{"compound": "tetragonal BaFe₂PbO₆", "space_group": "P4/mmm", "method": "HSE03", "magnetization M [Bohr magnetons per atom]": 0.80}
{"compound": "monoclinic LiAsSe₂", "space_group": "C2/m", "system": "initialized in the C2/m phase", "method": "PBE+D3", "bulk modulus K [GPa]": 28}
{"compound": "bayerite H3AlO3", "space_group": "P21/c", "system": "-2% biaxial strain in the (100) plane", "method": "GLLB-SC", "calculated direct band gap [eV]": 9.575}
{"compound": "tetragonal LaOCl", "space_group": "P4/nmm", "method": "r2SCAN meta-GGA", "bulk modulus K [GPa]": 76}
{"compound": "cubic perovskite CaMoO₃", "system": "pressure: 6 GPa", "method": "PET-OMAD-S (machine-learned potential)", "remark": "without LO-TO splitting", "ω_max(Γ) [cm⁻¹]": 736}
{"compound": "monoclinic Bi₃SbPO₄Cl", "space_group": "Cm", "system": "(001) plane strained biaxially by +1.2%", "method": "GGA-PBE", "energy relative to the unstrained structure [meV atom⁻¹]": 1.327, "average in-plane normal stress (+ tensile, − compressive) [GPa]": 1.117}
{"compound": "LaCuSTe", "space_group": "P21/c", "system": "+0.75% biaxial strain in the (010) plane", "method": "HSEsol", "calculated band gap E_g [eV]": 1.03}
{"compound": "tetragonal Li₂FeNiO₄", "space_group": "I-4m2", "method": "SevenNet-0 (machine-learned potential)", "second-order elastic constant C44 [GPa]": 54.40, "Hill-averaged Poisson ratio": 0.290, "v_L (polycrystal) [km s⁻¹]": 5.750, "v_t (polycrystal) [km s⁻¹]": 3.125, "elastic Debye temperature θ_D [K]": 499.4}
{"compound": "cubic ZrSiO₄", "space_group": "F-43m", "method": "GW (G0W0 from PBE)", "calculated direct band gap [eV]": 6.918}
{"compound": "rhombohedral LaAlO₃", "space_group": "R-3c", "system": "(0001) plane strained biaxially by +1.6%", "method": "GGA-PBE", "lattice strain Δd/d_0 of the (0001) planes [%]": -0.685}
{"compound": "rhombohedral In₅Al₂P₅Sb₂", "space_group": "R3m", "method": "r2SCAN meta-GGA", "calculated band gap E_g [eV]": 0.00}
{"compound": "cubic Ti₂MnOs", "space_group": "Fm-3m", "method": "SCAN", "calculated band gap E_g [eV]": 0.00}
{"compound": "trigonal ordered Cd₀.₅Zn₀.₅S₀.₇₅Se₀.₂₅", "space_group": "P3m1", "method": "r2SCAN meta-GGA", "elastic Debye temperature θ_D [K]": 255.2}
{"compound": "rhombohedral ordered Hf₀.₈Zr₀.₂N", "space_group": "R-3m", "method": "GGA-PBE", "DOS near E_F (about ±0.2 eV) [states/eV per atom]": 0.305}
{"compound": "tetragonal Cd₇Si", "space_group": "P4/mmm", "system": "ε_[001] = +1%, uniaxial", "method": "GGA-PBEsol", "average volume per atom [Å^3/atom]": 20.6}
{"compound": "Cr3Hf2ZrN6", "space_group": "Amm2", "system": "at 12 GPa", "method": "GGA-PBEsol", "average volume per atom [Å^3/atom]": 9.8}
{"compound": "orthorhombic HfWO₅", "space_group": "Pmn2₁", "method": "WC", "effective mass of electrons [m_e]": 0.80}
{"compound": "trigonal TiOsSb", "space_group": "P31m", "method": "MACE-MPA-0 (machine-learned potential)", "bulk modulus K [GPa]": 142}
{"compound": "rhombohedral ordered Mg₀.₄Zn₀.₆O", "space_group": "R3m", "method": "SevenNet-0 (machine-learned potential)", "lowest ω_opt(Γ) (< 0 if imaginary) [cm⁻¹]": 60.32}
{"compound": "orthorhombic Al₃B₅C", "space_group": "Amm2", "system": "(001) plane strained biaxially by +1.5%", "method": "GGA-PBE", "DOS near E_F (about ±0.2 eV) [states/eV per atom]": 0.178, "energy relative to the unstrained structure [meV atom⁻¹]": 4.541, "average in-plane normal stress (+ tensile, − compressive) [GPa]": 5.707}
{"compound": "In2AlSb3", "space_group": "P3m1", "method": "r2SCAN meta-GGA", "calculated band gap E_g [eV]": 0.59}
{"compound": "orthorhombic FePtPdNi", "space_group": "Cmmm", "method": "GGA-PBE", "DOS near E_F (about ±0.2 eV) [states/eV per atom]": 1.039, "spin polarisation in the vicinity of the Fermi level [%]": -52.41, "max. atomic spin moment m_s [μ_B]": 3.037}
{"compound": "ordered GaTe₀.₅Se₀.₅", "system": "2D form", "method": "vdW-DF-cx", "remark": "doubtful", "ionisation energy [eV]": 5.45}
{"compound": "rhombohedral ordered Sn₀.₂Ge₀.₂Si₀.₆", "space_group": "R3m", "method": "GGA-PBEsol", "formation energy per atom [eV/atom]": 0.10}
{"compound": "trigonal In₃AlGa₂N₆", "space_group": "P31m", "method": "B3LYP", "calculated band gap E_g [eV]": 2.13}
{"compound": "monoclinic BaCu₂As₂", "space_group": "C2/m", "method": "GGA-PBE", "formation energy per atom [eV/atom]": -0.52}
{"compound": "hexagonal TaWN₂", "space_group": "P-6m2", "system": "(10-10) plane strained biaxially by -2.25%", "method": "PET-MAD-S 1.6 (machine-learned potential)", "average volume per atom [Å^3/atom]": 10.2}
{"compound": "monoclinic TlTi₅Se₈", "space_group": "C2/m", "system": "pressure: 1 GPa", "method": "GGA-PBE", "calculated band gap E_g [eV]": 0.00}
{"compound": "rocksalt TiN", "system": "(001) plane strained biaxially by -0.75%", "method": "PET-OMAD-S (machine-learned potential)", "lowest ω_opt(Γ) (< 0 if imaginary) [cm⁻¹]": 521.8}
{"compound": "tetragonal Sr₂HfNbO₆", "space_group": "P4/mmm", "method": "r2SCAN meta-GGA", "average volume per atom [Å^3/atom]": 13.5}
{"compound": "monoclinic ordered Hf₀.₅Ti₀.₅O₂", "space_group": "P2₁/c", "lab value": "Hf0.5Ti0.5O2 (orthorhombic, Pbcn): optical gap = 3.42 eV (film, annealed, indirect allowed transition, XPS Hf:Ti 0.38:0.62, optical absorption)", "method": "GLLB-SC", "calculated band gap E_g [eV]": 4.17}
{"compound": "hexagonal Ta₂W₃CN₄", "space_group": "P-6m2", "system": "(11-20) plane strained biaxially by -1%", "method": "GGA-PBEsol", "DOS near E_F (about ±0.2 eV) [states/eV per atom]": 0.415, "energy relative to the unstrained structure [meV atom⁻¹]": 5.308, "average in-plane normal stress (+ tensile, − compressive) [GPa]": -8.062}